tungsten mononitride in C2/m; DFT-PBEsol; min. NN distance for W 2.069 angstrom